Task: estimate the r2SCAN meta-GGA result for a Br atom occupying a Te lattice site in TiTe (Pnma, orthorhombic) (1-in-16 replacement).
Answer: substitution energy 0.31 eV

Task: estimate the HSE06 hybrid DFT result for a Nb atom occupying a W lattice site (site 2 of 2) in WIrRh2 (Amm2, orthorhombic) (1-in-8 replacement).
Answer: average DOS within approximately ±0.4 eV of the Fermi level 0.482 states/eV per atom

Task: estimate the optB88-vdW result for a Se atom occupying a Ge lattice site in orthorhombic CuGeO3 (with 25% selenium) (remark: not the ground state).
Answer: total spin moment m_s of the cell 0.007 μB and maximum spin magnetic moment on a single atom 0.001 μB

Q: What does HSE06 hybrid DFT give for Pb8S2TeSe5 (I4/mmm)?
A: The calculated energy gap is 0.72 eV.